Calculated properties

* Na₇Mg₈Au₇HfSn₃Sb₂O₂₈ [P1]: r2SCAN density 7.16 g/cm³, cohesive energy 4.54 eV/atom
* Fe₂Pt [C2/m]: r2SCAN density 12.69 g/cm³, energy above competing phases 38 meV/atom, cohesive energy 5.21 eV/atom, states at Fermi level 0.52 per eV per atom
* MgIn₈ [Immm]: r2SCAN+rVV10 density 6.99 g/cm³, energy above competing phases 14 meV/atom, cohesive energy 2.58 eV/atom, states at Fermi level 0.39 per eV per atom
* Ta₆NbPdSe [P4/nmm]: rev-vdW-DF2 density 14.07 g/cm³, energy above competing phases 28 meV/atom, states at Fermi level 0.78 per eV per atom
* Ti₈P₉ [P6₃/mmc]: r2SCAN density 4.08 g/cm³, energy above competing phases 32 meV/atom, cohesive energy 5.20 eV/atom, states at Fermi level 0.40 per eV per atom
* Sm₄Cd₂PdPtO₁₂ [P2₁/c]: r2SCAN density 8.49 g/cm³, energy above competing phases 14 meV/atom
* Ba₁₆Cu₇ThHfTe₇O₄₈ [P4/mmm]: r2SCAN+U density 6.98 g/cm³, energy above competing phases 21 meV/atom
* AuInS₂ [R3̄m]: r2SCAN density 6.55 g/cm³, energy above competing phases -13 meV/atom, cohesive energy 3.47 eV/atom
* Ba₂NiF₆ [P3̄m1]: r2SCAN+U+rVV10 density 5.86 g/cm³, energy above competing phases -22 meV/atom
* Co₃Ni₂AuTe₂ [P3m1]: r2SCAN density 8.69 g/cm³, energy above competing phases 159 meV/atom, cohesive energy 3.87 eV/atom, states at Fermi level 0.69 per eV per atom
* In₂Te₂Se [Cc]: r2SCAN+rVV10 density 5.52 g/cm³, energy above competing phases 11 meV/atom, cohesive energy 3.09 eV/atom
* CsGe₂SiP₃ [C2/m]: r2SCAN+rVV10 density 3.75 g/cm³, energy above competing phases 36 meV/atom, cohesive energy 3.77 eV/atom
* Y₇TiW₇SiO₃₂ [P1]: r2SCAN+U density 7.04 g/cm³
* SrHf₂ZrN₄ [P2/m]: r2SCAN density 9.52 g/cm³, energy above competing phases 116 meV/atom, cohesive energy 6.60 eV/atom, states at Fermi level 0.21 per eV per atom
* CsTi₆O₆N₃ [P3̄1m]: PBEsol density 4.29 g/cm³, energy above competing phases 13 meV/atom, states at Fermi level 0.44 per eV per atom
* In₁₅BAs₁₆ [I4̄3m]: HSEsol density 5.75 g/cm³, energy above competing phases 44 meV/atom
* reedmergnerite (NaSi₃BO₈): r2SCAN+rVV10 density 2.82 g/cm³, energy above competing phases 0 meV/atom, cohesive energy 6.34 eV/atom [observed: density = 2.78 g/cm³ (reedmergnerite, measured specific gravity)]
* Ca₃Mg₃Te₂O₁₂ [P1]: r2SCAN+rVV10 density 4.72 g/cm³, energy above competing phases 30 meV/atom, cohesive energy 5.10 eV/atom
* CsK₂SnBS₅ [P1̄]: r2SCAN+rVV10 density 2.94 g/cm³, energy above competing phases 29 meV/atom, cohesive energy 3.83 eV/atom
* BaRh2P4 [Fddd]: r2SCAN density 5.90 g/cm³, cohesive energy 4.62 eV/atom, states at Fermi level 0.475 per eV per atom
* κ-Co₃AlC: r2SCAN density 6.97 g/cm³, energy above competing phases 112 meV/atom, cohesive energy 5.18 eV/atom, states at Fermi level 0.35 per eV per atom
* CdOsO4 [Cmmm]: r2SCAN density 8.15 g/cm³, energy above competing phases 44 meV/atom, cohesive energy 4.57 eV/atom
* Pb₄Ho₃InO₁₄ [R3̄m]: r2SCAN density 9.26 g/cm³
* Cu4Zr3Te6 [C2/m]: r2SCAN+rVV10 density 6.76 g/cm³, energy above competing phases 184 meV/atom, cohesive energy 4.35 eV/atom, states at Fermi level 0.44 per eV per atom
* Ti₂₀SnGeS₃₆ [P3m1]: r2SCAN density 3.32 g/cm³, energy above competing phases 19 meV/atom, cohesive energy 5.05 eV/atom, states at Fermi level 0.48 per eV per atom
* TlAc₃O₆ [R3̄]: r2SCAN density 8.58 g/cm³, energy above competing phases 61 meV/atom, cohesive energy 5.83 eV/atom
* FeNi2Zn [Fm-3m]: r2SCAN density 8.60 g/cm³, energy above competing phases 47 meV/atom, cohesive energy 3.99 eV/atom, states at Fermi level 0.97 per eV per atom
* KSrCaNF₂ [P2₁/m]: r2SCAN density 3.44 g/cm³, energy above competing phases 19 meV/atom, cohesive energy 4.29 eV/atom
* Sr₂Zn₂SnSi [Pmmn]: r2SCAN density 4.81 g/cm³, energy above competing phases 13 meV/atom, cohesive energy 2.97 eV/atom, states at Fermi level 0.18 per eV per atom
* FeNi₇N [Pmma]: r2SCAN density 8.51 g/cm³, energy above competing phases 92 meV/atom, cohesive energy 4.64 eV/atom, states at Fermi level 0.89 per eV per atom
* MgSnO₃ [R3c]: r2SCAN density 5.71 g/cm³, energy above competing phases 5 meV/atom, cohesive energy 4.99 eV/atom
* NaDyS2 [R-3m]: r2SCAN+rVV10 density 4.67 g/cm³, energy above competing phases -142 meV/atom